DFT results

At the HSE06 level, the (11-20) surface of InAl3N2P2 (space group P3m1) (5.3 Å film) shows an ionization potential of 5.61 eV.

At the PBEsol level, the (001) surface of K2Ag2GeS4 (space group Fddd) (20.7 Å film) shows an E_vac − E_CBM of 3.11 eV.

According to r2SCAN, a neutral Ge vacancy in La6SnGe (space group P4/mmm) (32-atom cell) has an average nearest-neighbor outward relaxation at the defect site of 0.137 angstrom and a largest host-atom relaxation distance of 0.238 angstrom.

At the r2SCAN level, CoPdGe2Si2 (space group R3m) shows a DOS within ~0.2 eV of E_F of 0.216 states/eV per atom.

According to r2SCAN, copper substituting for nickel (Cu_Ni) in L12 Ni3Al (1 in 24) has a DOS within ~0.4 eV of E_F of 0.615 states/eV per atom, a spin polarization ratio near the Fermi energy of -49.49 %, a cell spin magnetic moment of 6.405 μB and a largest local spin magnetic moment μ_spin of 0.403 μB.

According to r2SCAN, In3Al2P2As3 (space group Imm2) has an electron effective mass m* of 0.09 m₀.

At the HISS level, tetragonal BaWO4 shows a theoretical maximum gap around the Fermi energy of 7.054 eV and a theoretical energy separation between the highest filled and lowest empty states of 7.054 eV.

According to r2SCAN, the (110) surface of Mg5Pd4In4 (space group I4/m) (8.6 Å film) (remark: doubtful) has a DOS within ~0.2 eV of E_F of 0.335 states/eV per atom.

According to PBEsol, the (100) surface of ScBiO3 (space group P2_1/c) (13.0 Å film) has a surface energy σ of 0.55 J m⁻².

According to r²SCAN+rVV10, Ti2Ir3Rh3 (space group P-6m2) has a DOS within ~0.4 eV of E_F of 0.751 states/eV per atom.

At the r2SCAN level, Sb substituting for Hf (next to 6 S) in a sheet of Hf2TiS5Se (25% Sb) shows an E_vac − E_F of 6.07 eV.

According to r2SCAN, Ti8Al7Ge (space group Immm) (close pair) has a minimum distance between the two germanium atoms of 3.018 angstrom.

According to HSEsol, the (110) surface of SrCaGe (space group F-43m) (13.0 Å film) has an ionization potential of 3.32 eV.

At the PBEsol level, Yb9Si13Ge2 (space group Cm) (middle pair) shows a pair interaction energy (negative = attractive) of -0.020 eV.

Measurements on Be12W (I4/mmm) find a = 7.22, c = 4.224 Å (ThMn12 type, X-ray diffraction). According to r2SCAN, Be12W (space group I4/mmm) has a unit-cell parameter a of 7.195 angstrom and a c of 4.194 angstrom.

At the r²SCAN+SOC level, AuAl (space group P4/nmm) shows a DOS within ~0.2 eV of E_F of 0.264 states/eV per atom and a ⟨v_F⟩ of 7.744 10⁵ m/s.

At the HSE06 level, mercury substituting for aluminum (Hg_Al) in delafossite CuAlO2 (space group R-3m) (1 in 7) (remark: doubtful: it includes the strain energy of another functional's geometry) shows a ΔE_sub of 9.77 eV.

At the r2SCAN level, Ba4BO7 (space group P1) (close pair) shows a pair interaction energy (negative = attractive) of 4.901 eV.

According to r2SCAN, the (11-20) surface of RbLiHgF6 (space group P312) (8.1 Å film) (remark: doubtful: the smearing may have much effect on the result) has an E_vac − E_CBM of 7.82 eV.

According to r2SCAN, Zr6FeZn (space group C2/m) has a unit-cell parameter a of 6.471 angstrom, a b-axis length of 6.471 angstrom and a c of 8.447 angstrom.

According to HSE06, InGa3Al2N6 (space group C2) has a theoretical maximum gap around the Fermi energy of 3.098 eV and a theoretical energy separation between the highest filled and lowest empty states of 3.098 eV.

According to BEEF-vdW, IrRh3Co4Al8 (space group P4/mmm) has a mean atomic volume of 12.8 Å^3/atom.

According to r2SCAN, sulfur substituting for oxygen (S_O) (site 3 of 3) in La3SnO3 (space group P-1) (1 in 12) (remark: doubtful) has a ΔE_sub of 2.37 eV.

At the r²SCAN+rVV10 level, the (010) surface of Cu7Zn2Ga2 (space group Imm2) (16.2 Å film) shows a DOS within ~0.2 eV of E_F of 0.278 states/eV per atom.